Mg2Pd9Sn (I4mm); r²SCAN; interband ε2 at 0.5 eV: 85; interband ε2 at 0.75 eV: 60; interband ε2 at 1 eV: 54; interband ε2 at 1.25 eV: 38; interband ε2 at 1.5 eV: 29; interband ε2 at 2 eV: 18
Mg2AgSn (P4/mmm); r²SCAN; interband ε2 at 0.5 eV: 5.9; interband ε2 at 0.75 eV: 8.4; interband ε2 at 1 eV: 27; interband ε2 at 1.25 eV: 20; interband ε2 at 1.5 eV: 21; interband ε2 at 2 eV: 25
IrCu4Zn3 (Immm); r²SCAN; interband ε2 at 3 eV: 9.2; interband ε2 at 5 eV: 7.7
YMgGa4 (Immm); r²SCAN; interband ε2 at 3 eV: 23; interband ε2 at 5 eV: 5.9
Ba2Ag4ZnIn3 (P-4m2); r²SCAN; interband ε2 at 0.5 eV: 57; interband ε2 at 0.75 eV: 41; interband ε2 at 1 eV: 34; interband ε2 at 1.25 eV: 31; interband ε2 at 1.5 eV: 26; interband ε2 at 2 eV: 14
YPtAl11 (C2/m); r²SCAN; interband ε2 at 0.5 eV: 184; interband ε2 at 0.75 eV: 112; interband ε2 at 1 eV: 77; interband ε2 at 1.25 eV: 60; interband ε2 at 1.5 eV: 47; interband ε2 at 2 eV: 28
LaIrGa2 (P21/m); r²SCAN; interband ε2 at 0.5 eV: 67; interband ε2 at 0.75 eV: 48; interband ε2 at 1 eV: 31; interband ε2 at 1.25 eV: 25; interband ε2 at 1.5 eV: 26; interband ε2 at 2 eV: 21
Ta2NiTeSe4 (Cmcm); r²SCAN+rVV10; interband ε2 at 3 eV: 6.5; interband ε2 at 5 eV: 9.1
LaIr6Ge6 (P6/mmm); r²SCAN; interband ε2 at 3 eV: 15; interband ε2 at 5 eV: 10
La3Pd8Ag (R3m); r²SCAN; interband ε2 at 3 eV: 15; interband ε2 at 5 eV: 8.6
VMnCo2 (Fm-3m); r²SCAN; interband ε2 at 0.5 eV: 26; interband ε2 at 0.75 eV: 27; interband ε2 at 1 eV: 16; interband ε2 at 1.25 eV: 24; interband ε2 at 1.5 eV: 33; interband ε2 at 2 eV: 39
Ru2Zn6Ge (C2/m); r²SCAN; interband ε2 at 3 eV: 14; interband ε2 at 5 eV: 12
Ru2GeSb (Pmc21); r²SCAN; interband ε2 at 3 eV: 14; interband ε2 at 5 eV: 14
TiFe5 (Cmmm); r²SCAN; interband ε2 at 0.5 eV: 55; interband ε2 at 0.75 eV: 34; interband ε2 at 1 eV: 28; interband ε2 at 1.25 eV: 27; interband ε2 at 1.5 eV: 27; interband ε2 at 2 eV: 23
ScAg4 (I4/mmm); r²SCAN; interband ε2 at 3 eV: 10; interband ε2 at 5 eV: 4.3
MgAg2Zn3 (Fmmm); r²SCAN; interband ε2 at 0.5 eV: 56; interband ε2 at 0.75 eV: 33; interband ε2 at 1 eV: 31; interband ε2 at 1.25 eV: 32; interband ε2 at 1.5 eV: 34; interband ε2 at 2 eV: 26
Ca2Cu3Al2 (C2/m); r²SCAN; interband ε2 at 0.5 eV: 64; interband ε2 at 0.75 eV: 39; interband ε2 at 1 eV: 26; interband ε2 at 1.25 eV: 19; interband ε2 at 1.5 eV: 16; interband ε2 at 2 eV: 10
Au3Zn2Ga2 (C2/m); r²SCAN; interband ε2 at 3 eV: 9.6; interband ε2 at 5 eV: 4.3
Y5IrZn4 (P4/mmm); r²SCAN; interband ε2 at 0.5 eV: 44; interband ε2 at 0.75 eV: 16; interband ε2 at 1 eV: 13; interband ε2 at 1.25 eV: 16; interband ε2 at 1.5 eV: 20; interband ε2 at 2 eV: 14
La2Mg3Ag (Pmm2); r²SCAN; interband ε2 at 0.5 eV: 77; interband ε2 at 0.75 eV: 71; interband ε2 at 1 eV: 50; interband ε2 at 1.25 eV: 35; interband ε2 at 1.5 eV: 31; interband ε2 at 2 eV: 17
Ba2Pt4GaSn3 (P-4m2); r²SCAN; interband ε2 at 3 eV: 6.7; interband ε2 at 5 eV: 6.8
BaHg2 (P6/mmm); r²SCAN; interband ε2 at 3 eV: 8.2; interband ε2 at 5 eV: 2.4
Ca2InGa (Fm-3m); r²SCAN; interband ε2 at 0.5 eV: 6.8; interband ε2 at 0.75 eV: 9.2; interband ε2 at 1 eV: 13; interband ε2 at 1.25 eV: 19; interband ε2 at 1.5 eV: 18; interband ε2 at 2 eV: 9.3
CaAlC (R-3m); r²SCAN+rVV10; interband ε2 at 0.5 eV: 23; interband ε2 at 0.75 eV: 11; interband ε2 at 1 eV: 4.8; interband ε2 at 1.25 eV: 6.6; interband ε2 at 1.5 eV: 5.7; interband ε2 at 2 eV: 6.3
TaVMo2B4 (Amm2); r²SCAN; interband ε2 at 3 eV: 14; interband ε2 at 5 eV: 14
VAgSb (P4/nmm); r²SCAN; interband ε2 at 0.5 eV: 46; interband ε2 at 0.75 eV: 20; interband ε2 at 1 eV: 31; interband ε2 at 1.25 eV: 27; interband ε2 at 1.5 eV: 23; interband ε2 at 2 eV: 16
Y6CSe3S2 (C2/m); r²SCAN; interband ε2 at 0.5 eV: 40; interband ε2 at 0.75 eV: 15; interband ε2 at 1 eV: 11; interband ε2 at 1.25 eV: 8.0; interband ε2 at 1.5 eV: 9.9; interband ε2 at 2 eV: 3.6
Ta2W (Cmcm); r²SCAN; interband ε2 at 3 eV: 17; interband ε2 at 5 eV: 17
CaYGaGe (Amm2); r²SCAN; interband ε2 at 3 eV: 14; interband ε2 at 5 eV: 8.0
Mg3RhGa (Pmmn); r²SCAN; interband ε2 at 3 eV: 12; interband ε2 at 5 eV: 4.7
Sc3PdAl3Sn2 (P-62m); r²SCAN; interband ε2 at 3 eV: 18; interband ε2 at 5 eV: 9.7
Pr2Pd2In (P4/mbm); r²SCAN; interband ε2 at 3 eV: 13; interband ε2 at 5 eV: 6.1